Task: estimate the r2SCAN + spin-orbit coupling result for MgNaSb in P4/nmm, #129.
Answer: intrinsic Seebeck coefficient along the a axis at 600 K -55 uV/K, intrinsic Seebeck coefficient along the a axis at 900 K -80 uV/K, thermoelectric power of the undoped crystal parallel to the c axis at 600 K -743 uV/K and thermoelectric power of the undoped crystal parallel to the c axis at 900 K -587 uV/K

Q: What does r2SCAN + spin-orbit coupling give for Sn2Cd2AsP3 in C2, #5 (remark: The undoped crystal's own electrons and holes change the coefficient by 10 μV/K or more up to 10¹⁸ per cm³ at 900 K, and the second set's often at heavier doping and lower temperature too. Those values hang on the gap, and on giving electrons and holes the same relaxation time. r2SCAN usually makes a gap too narrow. HSE06 gives these bands a gap of 0.99 eV)?
A: The S (undoped, 600 K) is -368 uV/K and the S (undoped, 900 K) is -229 uV/K.